DFT results

At the r²SCAN+rVV10 level, Pr2NiSb2 (praseodymium nickel antimonide) in I-42d shows a formation energy of -1.1 eV/atom.
According to r²SCAN+rVV10, TlErZnS3 in R3m has a formation energy of -1.4 eV/atom.